Simulation summary

gas-phase ion-pair formation e⁻ + IrCp(CO)(thf) → IrCp(CO)⁻ + THF⁺ + e⁻, thf: tetrahydrofuran by r2SCAN-D4//ωB97X-D3(BJ) (remark: not checked against measurements) => Eth (thermochemical, 0 K) 8.37 eV
gas-phase ion-pair formation e⁻ + Mg(EtCp)(OH) → Mg(OH)⁺ + EtCp⁻ + e⁻ by B2GP-PLYP-D3(BJ)//ωB97X-D3(BJ) (remark: not checked against measurements) => Eth (thermochemical, 0 K) 9.18 eV